Computed values

Crystal	Symmetry	Method	Result
TaV3Pt4Al4	P-43m, #215	DFT (PBEsol)	Hill-averaged shear modulus G_H 69.60 GPa; Young's modulus (Voigt–Reuss–Hill average) 184.1 GPa; highest Γ-point phonon frequency of the simulation cell 344.4 cm-1; mixing energy relative to TaPtAl and VPtAl in the F-43m structure 10.39 meV/atom; Hill-averaged Poisson ratio 0.323; longitudinal sound speed in the polycrystalline material 5.160 km s⁻¹
Y3AgZn2	P-3m1	PET-OMAD-S (machine-learned potential)	Hill-averaged shear modulus G_H 27.57 GPa; Young's modulus (Voigt–Reuss–Hill average) 72.24 GPa; C11 107.0 GPa; C12 45.35 GPa; C13 37.97 GPa; C33 113.9 GPa
RbScGeBr5Cl	P1, #1	DFT (PBEsol)	Hill-averaged shear modulus G_H 4.91 GPa; Young's modulus (Voigt–Reuss–Hill average) 13.12 GPa; highest Γ-point phonon frequency of the simulation cell 282.2 cm-1; mixing energy relative to RbScGeCl6 and RbScGeBr6 in the P312 structure -0.495 meV/atom; Hill-averaged Poisson ratio 0.336; longitudinal sound speed in the polycrystalline material 2.418 km s⁻¹
Lu2Ge2O7	C2/m	MACE-MPA-0 (machine-learned potential)	Hill-averaged shear modulus G_H 53.29 GPa; Young's modulus (Voigt–Reuss–Hill average) 142.1 GPa; Hill-averaged Poisson ratio 0.333; longitudinal sound speed in the polycrystalline material 5.643 km s⁻¹; polycrystalline shear wave velocity 2.824 km s⁻¹; Debye temperature Θ_D from the average sound velocity 394.0 K
HgF2	Fm-3m, #225	DFT (LDA)	Hill-averaged shear modulus G_H 21.20 GPa; Young's modulus (Voigt–Reuss–Hill average) 60.07 GPa; C11 171.5 GPa; C12 94.56 GPa; C44 13.91 GPa
ZrRu3B	Pm-3m, #221	SevenNet-0 (machine-learned potential)	Hill-averaged shear modulus G_H 75.61 GPa; Young's modulus (Voigt–Reuss–Hill average) 205.1 GPa; C11 419.2 GPa; C12 147.8 GPa; C44 50.03 GPa; Hill-averaged Poisson ratio 0.356
In6N2P3As	P3m1	MACE-MPA-0 (machine-learned potential)	Hill-averaged shear modulus G_H 25.80 GPa; Young's modulus (Voigt–Reuss–Hill average) 68.79 GPa; C11 106.2 GPa; C12 55.68 GPa; C13 42.95 GPa; C33 122.7 GPa
In2Al2AsSb3	P3m1, #156	DFT (PBEsol)	Hill-averaged shear modulus G_H 24.29 GPa; Young's modulus (Voigt–Reuss–Hill average) 62.82 GPa; C11 85.45 GPa; C12 37.66 GPa; C13 26.86 GPa; C33 102.5 GPa
Pb3S2I2	C2/m	PET-MAD-S 1.6 (machine-learned potential)	Hill-averaged shear modulus G_H 9.10 GPa; Young's modulus (Voigt–Reuss–Hill average) 23.53 GPa; Hill-averaged Poisson ratio 0.292; longitudinal sound speed in the polycrystalline material 2.233 km s⁻¹; polycrystalline shear wave velocity 1.209 km s⁻¹; Debye temperature Θ_D from the average sound velocity 121.9 K
SrPd4Ag	F-43m, #216	PET-OMAD-S (machine-learned potential)	Hill-averaged shear modulus G_H 41.29 GPa; Young's modulus (Voigt–Reuss–Hill average) 110.6 GPa; C11 161.2 GPa; C12 91.38 GPa; C44 46.17 GPa; Hill-averaged Poisson ratio 0.339
LaTi3	P-6m2, #187	SevenNet-l3i5 (machine-learned potential)	Hill-averaged shear modulus G_H 7.91 GPa; Young's modulus (Voigt–Reuss–Hill average) 23.02 GPa; C11 106.7 GPa; C12 102.4 GPa; C13 59.83 GPa; C33 128.4 GPa
Ag2SiSe2Te	Cmc21	DFT (PBEsol)	Hill-averaged shear modulus G_H 15.59 GPa; Young's modulus (Voigt–Reuss–Hill average) 42.63 GPa; Hill-averaged Poisson ratio 0.367; longitudinal sound speed in the polycrystalline material 3.617 km s⁻¹; polycrystalline shear wave velocity 1.656 km s⁻¹